First-principles data

H-capped silicon (100)-(2×1) surface, one H on each atom of the dimers, reaction Si2H6 → SiH2(SiH3)* + H* (opening one of the surface's Si-Si bonds), surface cell area 1.18 nm²
functional: r²SCAN+rVV10
Si-Si separation at the saddle point (bond formed in the reaction): 3.30 angstrom
H–Si separation at the saddle point for the bond that forms: 1.68 angstrom
d_TS(Si–H) of the bond cleaved in the reaction: 1.57 angstrom
Si-Si separation in the transition state, bond broken in the reaction: 3.49 angstrom
lower bound on the imaginary frequency of the transition state: 159 cm⁻¹

isolated neutral B–Si atom pair, different orbitals for different spins, lowest state found
functional: scalar-relativistic MP2
remark: less sure, as one determinant describes the pair poorly; unlike r2SCAN's
number of excess majority-spin electrons at a distance of 1.4 Å: 3

isolated neutral Cu–Cs atom pair, energetically lowest electronic state obtained
functional: scalar-relativistic r²SCAN
HOMO level at 0.8 Å separation: -2.51 eV
HOMO level at 0.9 Å separation: -2.85 eV
HOMO level at 1 Å separation: -3.10 eV
HOMO level at 1.1 Å separation: -3.17 eV
HOMO level at 1.2 Å separation: -3.16 eV
HOMO level at 1.3 Å separation: -3.12 eV

ZB GaAs, Al interstitial defect (Al_i), in the lowest-lying minimum on its diffusion path
functional: HSE06 hybrid DFT
remark: a rival form or path lies close; the same calculation in r2SCAN missed its lab check
relaxation volume for q = +1, E_F at the VBM: 20.3 Å^3
relaxation volume ΔV_rel of the +1 charge state, Fermi energy at the conduction band edge: 39.1 Å^3

methyl-functionalized amorphous SiO2 (model of SiOCH) with 2.8 Si-CH3/nm² and 1.4 OH/nm², reaction FC6H4NH2 → C6H5FN* + H* (by N-H scission, opening one of the surface's Si-O bonds), 1.45 nm² slab cell, gas phase at 10 Pa
functional: transition-state theory on optB88-vdW//r²SCAN+rVV10
remark: r2SCAN+rVV10 missed its lab check on sticking probabilities; one patch of a glass that a learned potential made; the slab may have a lower form
activation energy of the reaction from the adsorbed state, from the local Arrhenius slope at 250 °C: 1.50 eV
log10 of the forward rate constant from the adsorbed state (s⁻¹) at 250 °C: -2.2
common logarithm of the rate coefficient for the reverse process (per second) at 250 °C: 3.7
log10 of the site-normalized forward reaction rate in s⁻¹ at 250 °C, treating the reaction as irreversible: -5.6

SiBr3CH3 adsorbed on the (110) facet of Mo3Si with Si as the terminating layer
functional: optB88-vdW//rev-vdW-DF2
remark: the same calculation in rev-vdW-DF2 missed its lab check; an adsorbed state has a lower form, perhaps behind a barrier
adsorbate binding energy (negative = attractive): -0.72 eV
energy of formation from CH4(g), SiH4(g), HBr(g) and H2(g): -3.04 eV

(O2)_i in a-InZnO (In:Zn = 5:1), site beside a cavity, triplet O2 when q = 0, no metal–O bond at either end
functional: HSE06 hybrid DFT
remark: a learned potential made the glass; not checked against measurements, and a related check on crystals missed; one site in one model; includes a lasting rearrangement of the glass
effective U parameter (correlation energy): 0.18 eV

amorphous mixed oxide of indium, gallium and zinc in the atomic proportions 1:1:2, Zn atom (with a share of the trapped electrons; neighbours O at 1.93, 2.01 and 2.04 Å; nearest metal Zn at 2.47 Å; 2.51 Å from the defect) at interstitial H (charge -1; as a hydroxyl; nearest metals Ga at 2.3 Å, Zn at 2.4 Å, Zn at 2.5 Å, Ga at 2.6 Å and In at 2.8 Å)
functional: LAK on r²SCAN geometries
remark: such values missed their lab check; a learned potential made the glass; metals trap two of the electrons, and in HSE06 such forms are almost never as stable as charge +1; includes a lasting rearrangement of the glass; the sign means little, as η is near 1
nuclear quadrupole coupling constant C_Q of ⁶⁷Zn: -20.9 MHz
asymmetry η_Q of the quadrupole coupling tensor: 0.92

vanadium substituent on the W sublattice of unsupported monolayer 2H-WTe2
functional: HSE06 hybrid DFT
remark: such values missed their lab check
(0/1−) thermodynamic transition level above the valence band edge: 0.56 eV
(0/1−) thermodynamic transition level below the conduction band edge: 0.97 eV
vacuum-referenced (0/-1) charge transition level: -4.44 eV

gas-phase dissociative ionization e⁻ + SiH3Et → SiH3⁺ + C2H5 + 2 e⁻
functional: r²SCAN-D4//ωB97X-D3(BJ)
remark: not checked against measurements
0 K thermochemical threshold energy: 11.58 eV

surface reaction Hacac(ads) → acac(ads) + H(ads) on Ru(10-11), Hacac: acetylacetone (enol), acac: acetylacetonate
functional: harmonic transition-state theory on rev-vdW-DF2
remark: this method missed its lab check on barriers
log10 k_fwd (s⁻¹) at 200 °C: 8.6
log10 k_fwd (s⁻¹) at 300 °C: 9.4
log10 k_fwd (s⁻¹) at 400 °C: 10.0
log₁₀(k_−1/s⁻¹), reverse step, per site with θ = 1 for each reacting adsorbate, T = 300 °C: 0.9
log10 of the fraction of gas-phase collisions with the surface that lead to reaction at 300 °C: 0.0

ZrO2 with the monoclinic P21/c structure and dual cation substitution by Al (9.38%) and V (9.38%), 0 GPa, Zr26Al3V3O64 quasirandom supercell, single configuration
functional: r²SCAN+rVV10
remark: not checked against measurements
mean electronic dielectric constant: 4.99

water attack on cluster-modeled SiCN (Si(NH2)3-N(CH3)SiH3) with Si-N bond rupture in aqueous solution, associative reaction in pure water with 3 more waters included explicitly
functional: ωB97M-V/SMD//B3LYP-D4
remark: this method missed its lab check
G_rel of the reactant complex (RC) at 25 °C, with the infinitely separated reactants set to zero: 10.0 kJ/mol
Gibbs free energy of the first transition state (Si-O bond formation) relative to the separated reactants at 25 °C: 83.4 kJ/mol
Gibbs free energy of the first intermediate (adduct) relative to the separated reactants at 25 °C: 1.8 kJ/mol
G_rel of the 2nd TS (H transfer, 25 °C, reference: reactants at infinite separation): 26.3 kJ/mol
ΔG of the second intermediate vs. separated reactants (adduct, 25 °C): 18.4 kJ/mol
ΔG(TS3, H transfer) vs. separated reactants at 25 °C: 58.0 kJ/mol

amorphous mixed oxide of indium, gallium and zinc in the atomic proportions 3:1:1, O atom (bonded to 3 In; 3.19 Å from the defect) at interstitial H (charge -1; as H on metal; nearest metals In at 1.8 Å, In at 2.2 Å, Ga at 2.9 Å, In at 3.0 Å and Zn at 3.7 Å)
functional: r2SCAN meta-GGA
remark: not checked against measurements; a learned potential made the glass; usually not the lowest form at this charge; includes a lasting rearrangement of the glass; without the cell's charged background, about 0.2 eV higher per unit of positive charge; with the core hole its sign may differ
initial-state O 1s core-level binding energy shift relative to the O average in the defect-free film: -0.41 eV
O 1s BE shift (initial state only, same atom, defective minus pristine): 0.03 eV

Cu2O (Pn-3m), vacancy of O next to interstitial H, charge -1
functional: r2SCAN meta-GGA
Bader charge of one O atom 3.5 Å from the defect center: -1.10 e

orthorhombic HfO2 (Pbcn, nonpolar) doped with 3.12 cation% Sc and 1.56 anion% F, 0 GPa, Hf31ScO63F quasirandom supercell, single configuration
functional: HSE06 on r²SCAN+rVV10 geometries
remark: not checked against measurements
computed energy band gap (counting any defect levels): 6.53 eV

the aqueous cleavage of the Si-N bond of Si(NH2)2F-NHSiH3 (a cluster model of silicon nitride) by NH3, 3 further explicit waters, etchant at 1 mol/L, associative path
functional: PBE0-D3(BJ)/SMD//B3LYP-D4
remark: this method missed its lab check; the vibrations don't confirm a saddle
Gibbs energy of activation for TS1 measured from the separated reactants (Si-O formation and H transfer, 25 °C): 46.2 kJ/mol

sphalerite-structure AlN:(Ca,Ti) with 8.33 at.% Ca and 8.33 at.% Ti relative to all cations, 0 GPa, Al40Ca4Ti4N48 quasirandom supercell, single configuration
functional: HSE06 on r²SCAN+rVV10 geometries
remark: this method missed its lab check
computed energy band gap (counting any defect levels): 2.78 eV

interstitial O in amorphous Ga-Zn oxide (Ga:Zn = 1:2), at a site where it rests at charge 0 as a peroxide ion, with O bonded to Zn at 1.92 Å, Zn at 2.08 Å, and O bonded to Ga at 1.88 Å, Zn at 2.03 Å, Fermi level at the conduction band minimum, against ½O2
functional: DD-PBE0
remark: a learned potential made the glass; not checked against measurements, and a related check on crystals missed; one site in one model
charged-state formation energy (q = 0): 0.89 eV

gaseous WF4(OH)⁻, triplet, anion of: tetrafluoro(hydroxo)tungsten
functional: ωB97M-V//ωB97X-D3(BJ)
remark: the singlet is spin-contaminated, so the true gap may differ much; a ground state's spin is unsure
singlet–triplet electronic energy gap (E_S − E_T): 0.17 eV

gas-phase electron–ICN collision process yielding the CN⁺ fragment ion, a neutral I atom and 2 free electrons, parent molecule: cyanogen iodide
functional: PBE0-D3(BJ)//ωB97X-D3(BJ)
0 K thermochemical threshold energy: 17.39 eV

the aqueous equilibrium [Cu(H2O)4]⁺ + C2F3O2⁻ ⇌ [Cu(C2F3O2)(H2O)3] + H2O, ligand, in any protonation state: trifluoroacetate
functional: r²SCAN-D4/SMD//B3LYP-D4 with 12 explicit outer waters
remark: the same calculation in ωB97M-V/SMD missed its lab check; the method's mean absolute error on like measurements is 1.9 log units
base-10 logarithm of the binding constant K at 25 °C: 0.6

amorphous InGaZnO4 of low density (5.24 g/cm³), 11 non-hydroxyl O atoms (those within 4 Å of the defect) at interstitial H (charge -1; as a hydroxyl; nearest metals Zn at 2.5 Å, In at 2.5 Å, In at 2.6 Å, Zn at 2.6 Å and In at 3.6 Å)
functional: r2SCAN meta-GGA
remark: not checked against measurements; a learned potential made the glass; metals trap two of the electrons, and in HSE06 such forms are almost never as stable as charge +1; includes a lasting rearrangement of the glass; without the cell's charged background, about 0.2 eV higher per unit of positive charge
average initial-state O 1s core-level binding energy shift relative to the same atoms in the defect-free structure: 0.01 eV

gas-phase reaction InCp + H2O → In(OH) + CpH
functional: ωB97M-V//PBE0-D3(BJ)
remark: not checked against measurements
heat of reaction at 298 K (ΔH, negative if exothermic): 67.1 kJ/mol
G(products) − G(reactants) at 298 K and 1 bar: 59 kJ/mol
G(products) − G(reactants) at 500 K and 1 bar: 53 kJ/mol
G(products) − G(reactants) at 700 K and 1 bar: 48 kJ/mol

a-TiO2 with a surface OH coverage of 4.1 per nm², reaction MoCl5 → MoCl4* + Cl* at a full inhibitor layer of 3-hexyne (bound by hexyne + H* → C6H11*; 2.7 per nm²), 1.46 nm² slab cell, gas phase at 10 Pa
functional: transition-state theory on rev-vdW-DF2//r²SCAN+rVV10
remark: not checked against measurements; from a constrained structure, not a true saddle; one patch of a glass that a learned potential made; the product can fall back, so it assumes a further step that takes 1 s; with estimated vibrations
log10(r_net / s⁻¹) per site at 250 °C, competing reactions neglected: -9.8
log10(r_net / s⁻¹) per site at 400 °C, competing reactions neglected: -10.7
log10(r_net / s⁻¹) per site at 550 °C, competing reactions neglected: -11.3

baddeleyite-type HfO2, Mo interstitial defect (Mo_i), N↑ − N↓ equivalent to 1 μB at q = +3 and 2 μB at q = +2, higher-lying local minimum at q = +3
functional: DD-r²SCAN
remark: such values missed their lab check
vertical optical emission energy, conduction band to defect, charge +3 before capture: 2.66 eV
vertical optical transition energy for electron ionization at q = +2: 4.63 eV

gas-phase dissociation SiH2(NsBu2)⁻ → SiH(NsBu2)⁻ + H
functional: ωB97M-V//ωB97X-D3(BJ)
remark: not checked against measurements
dissociation energy at 0 K: 3.23 eV

Ga2O3 with an amorphous structure, H atom (neighbours Ga at 1.71 Å (which has 3 O), Ga at 1.74 Å (4 O); nearest O at 2.50 and 2.58 Å) at an O vacancy holding one H (charge 0; as H on metal; the missing O was bonded to 3 Ga; nearest metals Ga at 1.8 Å, Ga at 1.8 Å, Ga at 1.9 Å, Ga at 3.1 Å and Ga at 3.7 Å)
functional: HSE06 on r²SCAN geometries
remark: not checked against measurements; a learned potential made the glass; this form is never the stable one in HSE06
¹H isotropic hyperfine coupling constant: -0.7 MHz
smallest-magnitude principal value of the ¹H hyperfine tensor: 1.7 MHz
¹H A-tensor principal value (middle by absolute value): -1.8 MHz
A_max(¹H) (hyperfine principal value of largest magnitude): -2.1 MHz

surface reaction SiH2Cl* → SiH2* + Cl* on the Ni-terminated δ-Ni2Si(100) surface (axes b < a < c)
functional: harmonic transition-state theory on optB88-vdW//rev-vdW-DF2
remark: the same calculation in rev-vdW-DF2 missed its lab check on barriers
log10 k_fwd (s⁻¹) at 200 °C: 8.3
log10 k_fwd (s⁻¹) at 300 °C: 9.1
log10 k_fwd (s⁻¹) at 400 °C: 9.7
log₁₀(k_−1/s⁻¹), reverse step, per site with θ = 1 for each reacting adsorbate, T = 300 °C: 10.4

beta-Si3N4, C–C complex (C_Si–C_N), charge -1, on the N site with 3 Si at 1.73 to 1.74 Å, atom: Si with 3 N at 1.73 to 1.75 Å and 1 C at 1.81 Å, 1.8 Å from the defect
functional: r2SCAN meta-GGA
ground-state Bader charge of Si: 3.01 e
shift in the QTAIM atomic charge of Si from its value in the defect-free crystal: -0.07 e

F2 adsorbed on bare monoclinic ZrO2(-111), coverage 0.75 per nm², reacted: split into 2 × F (on Zr), 1 F-F bond opened
functional: ωB97M-V//r²SCAN+rVV10
remark: not checked against measurements
reaction energy for chemisorption from the gas, with reaction at the surface (negative = exothermic): -4.38 eV

bare AlN(10-10), etch step CH3Cl(g) → CH3 (on 1 Al and 1 N) + Cl (on 1 Al) (CH3Cl breaking its C-Cl bond), 0.93 nm² cell
functional: HSE06-D3(BJ)//r²SCAN+rVV10
remark: not checked against measurements
activation energy E_a with respect to the adsorbed reactant state: 1.38 eV
transition-state energy relative to the separated reactants: 0.35 eV
E_a,rev: 3.21 eV